Calculated properties

BaIn2O4 in P21/m by r²SCAN → enthalpy of formation -2.20 eV per atom
KInO2(11-20) slab in P63/mmc, film 8.3 angstroms in thickness by HSE → E_vac − E_CBM 1.72 eV
omega-phase Ti, point defect Zr(Ti) (14-fold site), 1/36 substitution by r²SCAN → energy of substitution 0.29 eV
ordered Ga0.5Al0.5As(100) slab in Imm2, film 3.7 angstroms in thickness by LDA (remark: doubtful: it includes the strain energy of another functional's geometry) → surface energy 0.46 J/m^2
ordered In0.5Ga0.5P0.5As0.5(010) slab in Pmm2, film 10.2 angstroms in thickness by PET-OMAD-S (machine-learned potential) → surface energy 0.65 J/m^2
scheelite ScVO4, point defect v(Sc)^0, cell size N_atoms = 24 by r²SCAN → cell spin magnetic moment 3 μ_B, largest single-site spin moment (m_max) 0.468 μ_B
Y3Au2Ag3(10-10) slab in P-62m, film 19.1 angstroms in thickness by r²SCAN → density of electronic states g(E) within roughly 0.2 eV on either side of the Fermi level 0.647 states/eV per atom
A15 Cr3Ir, point defect Cd(Ir), 1/8 substitution by HSE → energy of substitution 2.56 eV
TaNbO5 in Cc by HSE → calculated largest energy gap near the Fermi level 4.391 eV, calculated E_LUMO − E_HOMO 4.391 eV
Au2Ag7(10-10) slab in P-62m, film 20.6 angstroms in thickness by r2SCAN+SOC → electron work function 4.53 eV
B4P3As(11-20) slab in P3m1, film 6.5 angstroms in thickness by GGA-PBEsol → ionisation energy 5.56 eV
TiZn3 in P63/mmc by PET-OMAD-S (machine-learned potential) → enthalpy of formation -0.24 eV per atom